DFT results

Crystal; Case; Theory; Remark; Result
amorphous ternary oxide containing gallium and zinc in a mole ratio of 2 to 1; "Ga atom (bonded to 4 O; 3.40 Å from the defect) at interstitial H (charge -1; as H on metal; nearest metals Ga at 1.6 Å, Zn at 1.8 Å, Zn at 3.0 Å, Ga at 3.4 Å and Ga at 3.4 Å)"; r²SCAN; "such values missed their lab check; a learned potential made the glass; usually not the lowest form at this charge; the sign means little, as η is near 1"; "quadrupole interaction constant C_Q of the ⁷¹Ga nucleus 19.4 MHz; asymmetry ηQ of the quadrupole coupling tensor 0.90"
amorphous Ga2O3; "Ga atom (bonded to 5 O; 3.94 Å from the defect) at an O vacancy holding two H (charge +2; as one H on metal and a hydroxyl; the missing O was bonded to 3 Ga; nearest metals Ga at 1.9 Å, Ga at 2.3 Å, Ga at 2.5 Å, Ga at 2.7 Å and Ga at 2.9 Å)"; HSE06 on r²SCAN geometries; "such values missed their lab check; a learned potential made the glass"; quadrupole interaction constant C_Q of the ⁷¹Ga nucleus -7.5 MHz
amorphous ternary oxide containing gallium and zinc in a mole ratio of 5 to 1; "Ga atom (bonded to 4 O; 3.82 Å from the defect) at an O vacancy (charge +2; the missing O was bonded to 2 Ga and 1 Zn; nearest metals Ga at 2.0 Å, Ga at 2.1 Å, Zn at 2.5 Å, Ga at 3.6 Å and Zn at 3.7 Å)"; LAK on r²SCAN geometries; "such values missed their lab check; a learned potential made the glass"; quadrupole interaction constant C_Q of the ⁷¹Ga nucleus -28.9 MHz
amorphous ternary oxide containing gallium and zinc in a mole ratio of 1 to 1; "Ga atom (neighbours O at 1.81, 1.82 and 1.88 Å; H at 1.60 Å; nearest metal Ga at 3.14 Å; 1.6 Å from the defect) at interstitial H (charge -1; as H on metal; nearest metals Ga at 1.6 Å, Zn at 1.7 Å, Zn at 2.7 Å, Ga at 2.7 Å and Ga at 3.2 Å)"; LAK on r²SCAN geometries; "such values missed their lab check; a learned potential made the glass; usually not the lowest form at this charge; includes a lasting rearrangement of the glass; the sign means little, as η is near 1"; "quadrupole interaction constant C_Q of the ⁷¹Ga nucleus 13.3 MHz; asymmetry ηQ of the quadrupole coupling tensor 0.93"
amorphous In-Ga oxide (In:Ga = 1:5); "Ga atom (bonded to 4 O; 2.33 Å from the defect) at an O vacancy with two H 3.9 and 4.1 Å away (charge 0; as two H on metals; the missing O was bonded to 3 Ga; the metals nearest to the vacant site are Ga at 2.1 Å, Ga at 2.1 Å, Ga at 2.8 Å, Ga at 2.9 Å and Ga at 2.9 Å)"; r²SCAN; "such values missed their lab check; a learned potential made the glass; includes a lasting rearrangement of the glass; the sign means little, as η is near 1"; "quadrupole interaction constant C_Q of the ⁷¹Ga nucleus -22.7 MHz; asymmetry ηQ of the quadrupole coupling tensor 0.91"
amorphous ternary oxide containing indium and gallium in a mole ratio of 1 to 2; Ga atom (bonded to 4 O at 1.80 to 1.90 Å) (the 4th highest in coupling of 5 such), sample 6, generated by quenching, no defect introduced; LAK on r²SCAN geometries; "such values missed their lab check; a learned potential made the glass"; quadrupole interaction constant C_Q of the ⁷¹Ga nucleus -15.8 MHz
amorphous In-Ga-Zn-O (In:Ga:Zn = 1:4:1); "Ga atom (bonded to 4 O; 1.93 Å from the defect) at an O vacancy (charge +2; the missing O was bonded to 1 In, 2 Ga and 1 Zn; nearest metals Ga at 1.9 Å, Zn at 2.2 Å, In at 2.3 Å, Ga at 2.4 Å and Ga at 3.5 Å)"; HSE06 on r²SCAN geometries; "such values missed their lab check; a learned potential made the glass; includes a lasting rearrangement of the glass"; quadrupole interaction constant C_Q of the ⁷¹Ga nucleus -17.1 MHz